Task: estimate the PBEsol ΔSCF on r2SCAN+rVV10 geometries result for a Cl atom (bonded to Mo, and to Ti of the surface; one of 4 alike) of intact adsorbed MoCl5 on bare TiN(100) surface (coverage 0.86 per nm²) (remark: its lab check passed, but had no case like this; may be in another magnetic state).
Answer: Cl 2p3/2 binding energy (referenced to the Fermi level, calibrated to one measured line) 198.72 eV

Task: estimate the r2SCAN + transition-state theory with r2SCAN vibrations result for the Al vacancy on Al/Cu-terminated D513 Cu2Al3(11-20) (ideal cut) (remark: this method missed its lab check on pure metals' adatoms; this ideal face wouldn't be stable in equilibrium).
Answer: log10 of the surface-defect hopping diffusivity in cm²/s at 300 °C, transverse to [001] -9.4, log10(δD_s / cm³ s⁻¹) at 100 °C across [001], stoichiometric crystal -34.7, log10(δD_s / cm³ s⁻¹) at 300 °C across [001], stoichiometric crystal -25.8 and log10(δD_s / cm³ s⁻¹) at 400 °C across [001], stoichiometric crystal -23.4